First-principles data

We ran HSE on Rh3ReAs4 in Pm (+1% biaxial strain in the (001) plane) and found that its density of states within about 0.2 eV of the Fermi level is 0.388 states/eV per atom, its energy relative to the unstrained cell is 2.694 meV/atom and its mean in-plane stress, positive in tension is 2.789 GPa.
We ran rev-vdW-DF2 on the tin hafnium fluoride Sn$_2$HfF$_8$ in C2/m, monoclinic (+0.75% biaxial strain in the (001) plane) and found that its calculated smallest direct gap is 4.071 eV.
We ran LAK on the gold nickel arsenide Au$_5$NiAs in P4/mmm, tetragonal (remark: doubtful: it includes the strain energy of another functional's geometry) and found that its formation energy is 0.24 eV/atom.
We ran PET-OMAD-S+D3(BJ) (machine-learned potential) on Hg$_6$ZnCd$_5$Se$_4$Te$_8$ in Fmm2, orthorhombic (+2.4% shear strain between [100] and [010]) and found that its energy relative to the unstrained cell is 0.385 meV/atom and its shear stress is 0.167 GPa.